Formula & System & Functional & Remark & Result \\
\hline
(110) surface of germanium with every outermost atom terminated by a single hydrogen atom & etch step (*Ge)(*GeH)2GeF + H2O(g) → (*Ge)(*GeH)GeF(OH) + *GeH2 (H2O breaking the Ge-Ge chain bond), simulation box with 1.36 nm² in-plane area & RPBE//r2SCAN+rVV10 & not checked against measurements & energy of adsorption before reaction (negative = favourable) -0.06 eV; ΔE (separated reactants → product) 1.36 eV \\
otherwise H-terminated Si(001)-(2×1) & reaction C2H2(g) → C2H2* (addition to dangling bonds; one C atom bonds to each site) at the two atoms of one dimer (bare Si and bare Si), slab model with a 2.36 nm² lateral cell & HSE06-D3(BJ)//r2SCAN+rVV10 with a CCSD(T) cluster correction & not checked against measurements & ΔE$_{ads}$ before reaction (negative if bound) -0.28 eV; reaction energy ΔE, separated reactants → product -2.94 eV \\
a-SiO$_{2}$ surface with OH coverage of 4.1 nm⁻² & etch step (*O)Si(OH)3 + HCOOH(g) → *OH + Si(OCHO)(OH)3(g) (HCOOH breaking the last Si-O back bond; once the site has reacted with 2 H2O), initial coordination shell of the reacting Si: 4 O at 1.61, 1.61, 1.63 and 1.65 Å, scissile bond 1.63 Å, supercell area 1.45 nm² & HSE06-D3(BJ)//r2SCAN+rVV10 with a ωB97M-V cluster correction & not checked against measurements; one patch of a glass that a learned potential made; one site of one small amorphous model; the surface is metastable, as it has a lower form & energy of adsorption before reaction (negative = favourable) -0.93 eV; net energy change from isolated reactants to isolated products 0.83 eV; reaction energy ΔE$_{r}$ (free reactants to adsorbed products, desorption excluded) -0.44 eV; desorption energy of the gas-phase product 1.28 eV \\
bare a-HfO$_{2}$ & etch step COF2(g) → COF (on 1 Hf and 1 O) + F (on 2 Hf) (COF2 breaking its C-F bond), periodic surface cell, 1.19 nm² in area & HSE06-D3(BJ)//r2SCAN+rVV10 & not checked against measurements; one patch of a glass that a learned potential made & adsorption energy of the reactant in the initial state, negative when bound -1.00 eV; ΔE$_{rxn}$ (separated reactants → product) -2.84 eV \\
H-covered 4H-SiC(0001) with bilayer steps, apart from the reacting sites & reaction SiH4(g) → SiH3* + H* (dissociative adsorption; SiH3 goes to the C atom and H to the Si atom) at an atom of a step's edge and a top atom bonded to it (bare C and bare Si), slab model with a 2.62 nm² lateral cell & r2SCAN+rVV10 & not checked against measurements & ΔE$_{ads}$ before reaction (negative if bound) -0.47 eV; reaction energy ΔE, separated reactants → product -2.65 eV \\
α-AlF3(01-12) at its sixfold site & ligand transfer F* + SiHCl(CH3)2 → Cl* + SiHF(CH3)2, which hands Cl to a top Al atom (originally bonded to 6 F), 1.92 nm² cell & r2SCAN+rVV10 & not checked against measurements & adsorption energy of the reactant in the initial state, negative when bound -1.11 eV; energy of reaction between the separated reactants and the separated products -0.04 eV; energy of the adsorbed products relative to the separated reactants, before desorption -1.60 eV; E$_{des}$ of the gaseous product 1.56 eV \\
clean wurtzite ZnO(10$\bar{1}$0) surface & ligand transfer O* + COCl2 → O-COCl* + Cl*, which hands Cl to a top Zn atom (originally bonded to 3 O), periodic surface cell, 1.34 nm² in area & r2SCAN+rVV10 & not checked against measurements & adsorption energy of the reactant in the initial state, negative when bound -0.83 eV; ΔE$_{rxn}$ (separated reactants → product) -3.10 eV \\
fluorine-terminated m-ZrO$_{2}$($\bar{1}$11) with a F surface density of 18.0 nm⁻² & ligand transfer F* + Sn(acac)2 → acac* + SnF(acac), which hands acac to a top Zr atom (originally bonded to 5 F and 3 O), periodic surface cell, 1.33 nm² in area & r2SCAN+rVV10 & not checked against measurements; the starting site has a lower form; the surface is metastable, as it has a lower form & adsorption energy of the reactant in the initial state, negative when bound -0.78 eV; energy of reaction between the separated reactants and the separated products -0.68 eV; energy of the adsorbed products relative to the separated reactants, before desorption -1.85 eV; E$_{des}$ of the gaseous product 1.16 eV \\
Si0.5Ge0.5(100)-(2×1), with one H on each dimer atom & reaction Si-H* + Zr(NMe2)4 → Si-Zr(NMe2)3* + HNMe2 (ligand exchange on a hydrogen-ended surface), 1.22 nm² cell & RPBE//r2SCAN+rVV10 & not checked against measurements; one random arrangement of the alloy & ΔE$_{ads}$ before reaction (negative if bound) 0.53 eV; E(separated products) − E(separated reactants) 0.56 eV; E(adsorbed products) − E(separated reactants), before desorption 1.08 eV; product desorption energy -0.51 eV \\
H-terminated Ge$_{0.875}$Sn$_{0.125}$(001)-(2×1) apart from the reaction site, pseudomorphically strained to Ge (−1.9%) & reaction SiHCl3(g) → SiHCl2* + Cl* (dissociative adsorption) at the two atoms of one dimer (bare Ge and bare Ge), slab model with a 2.56 nm² lateral cell & HSE06-D3(BJ)//r2SCAN+rVV10 & not checked against measurements; one random arrangement of the alloy & ΔE$_{ads}$ before reaction (negative if bound) -0.54 eV; reaction energy ΔE, separated reactants → product -1.75 eV \\
fluorinated β-Ga$_{2}$O$_{3}$ (010) surface with an F coverage of 11.6 nm⁻² & ligand transfer F* + NbCl5 → Cl* + NbFCl4, which hands Cl to a top Ga atom (originally bonded to 3 F and 2 O), periodic surface cell, 1.37 nm² in area & r2SCAN+rVV10 & not checked against measurements; the surface is metastable, as it has a lower form & adsorption energy of the reactant in the initial state, negative when bound -2.01 eV; energy of the adsorbed products relative to the separated reactants, before desorption -1.59 eV \\
(0001)-oriented β-Si$_{3}$N$_{4}$ with a mixed surface termination of F (6.0 per nm²) and NH (6.0 per nm²) & ligand transfer F* + BCl3 → Cl* + BFCl2, which hands Cl to a top Si atom (originally bonded to 3 N and 1 F), periodic surface cell, 1.50 nm² in area & ωB97M-V//r2SCAN+rVV10 & not checked against measurements & adsorption energy of the reactant in the initial state, negative when bound -0.41 eV; energy of reaction between the separated reactants and the separated products -0.01 eV; energy of the adsorbed products relative to the separated reactants, before desorption -0.31 eV; E$_{des}$ of the gaseous product 0.30 eV \\